Sc2GeSe4 (C2/m) | DFT-LDA (remark: doubtful: it includes the strain energy of another functional's geometry) | enthalpy of formation: -1.27 eV atom⁻¹
CuIn3Rh2 (Cmmm) | DFT (PBEsol) | enthalpy of formation: -0.26 eV atom⁻¹
MgNi2Ga (P4/mmm) | r2SCAN+rVV10 | enthalpy of formation: -0.28 eV atom⁻¹
Ag3In2La (Cmmm) | SOGGA | enthalpy of formation: -0.32 eV atom⁻¹
NY2 (R-3m) | r2SCAN+D3(BJ) | enthalpy of formation: -1.26 eV atom⁻¹
GaLiO6Si2 (C222) | hybrid DFT (HSE06) | enthalpy of formation: -2.66 eV atom⁻¹
Cu3Mg2Sc (P4/mmm) | vdW-DF-cx | enthalpy of formation: -0.14 eV atom⁻¹
CaSe3 (Aea2) | DFT-LDA | enthalpy of formation: -0.92 eV atom⁻¹
Cu2O2PbS2Sr (P3m1) | DFT (r2SCAN) (remark: doubtful: it includes the strain energy of another functional's geometry) | enthalpy of formation: -1.14 eV atom⁻¹
GaN7Sc6 (R-3) | DFT (PBEsol) | enthalpy of formation: -1.76 eV atom⁻¹
In5N2PSb2 (Imm2) | DFT (PBEsol) | enthalpy of formation: 0.13 eV atom⁻¹
Sc3Ag2Ir (P-3m1) | PET-OMAD-S (machine-learned potential) | enthalpy of formation: -0.56 eV atom⁻¹
Al2Fe7 (P-3m1) | PET-OMat-S (machine-learned potential) | enthalpy of formation: -0.19 eV atom⁻¹
ordered Rb0.5K0.5CdP (P-3m1) | DFT (PBEsol) | enthalpy of formation: -0.33 eV atom⁻¹
SnSiO4 (Pnc2) | rMS-RPBEl | enthalpy of formation: -1.85 eV atom⁻¹
Al3RhSn2Y3 (P-62m) | DFT (r2SCAN) | enthalpy of formation: -0.85 eV atom⁻¹
MgPbSnTe3 (Imm2) | hybrid DFT (HSE06) | enthalpy of formation: -0.54 eV atom⁻¹
BrCa2N (R3m) | PET-OMat-S (machine-learned potential) | enthalpy of formation: -1.47 eV atom⁻¹
GaGeNb2Sb2 (P-4m2) | DFT-LDA | enthalpy of formation: -0.42 eV atom⁻¹
AsAuSr2 (R3m) | DFT (PBEsol) | enthalpy of formation: -0.81 eV atom⁻¹
AlBa2O6Ta (P4/mmm) | hybrid DFT (HSE06) | enthalpy of formation: -3.10 eV atom⁻¹
Ag3BiTe4 (I4/mmm) | hybrid DFT (HSE06) | enthalpy of formation: -0.05 eV atom⁻¹
Ga3NPSb (P3m1) | DFT (r2SCAN) | enthalpy of formation: -0.06 eV atom⁻¹
AgK3Te (P6_3/m) | DFT (PBEsol) | enthalpy of formation: -0.52 eV atom⁻¹